Calculated properties

| Formula | Space group | Case | Theory | Calculated direct gap E<sub>g</sub>,dir [eV] |
|---|---|---|---|---|
| GeBiInTe<sub>4</sub> | R3m, no. 160 | freestanding sheet, 2-layer | PBE | 0.474 |